## intermetallic MnPd9Bi2 (space group P4/mmm)
r²SCAN results
average Bader volume of Mn: 11.3 Å³
average Bader volume of Pd: 16.6 Å³
average Bader volume of Bi: 18.4 Å³